crystal & space group & theory & theoretical band gap [eV] \\
\hline
KMgAs & P4/nmm & hybrid DFT (HSE06) & 1.96 \\